First-principles data

Crystal	Space group	Method	Result
HgTa8Se	P4/nmm, #129	r2SCAN+rVV10	density 15.61 g/cm³; energy above competing phases 60 meV/atom; cohesive energy 7.12 eV/atom; states at Fermi level 0.82 per eV per atom
AuBrF	C2/m, #12	rev-vdW-DF2	density 7.33 g/cm³